DFT results

Calculations on tetragonal Ca3YO4 in #139 with HSE yield a mean atomic volume of 13.7 Å^3/atom.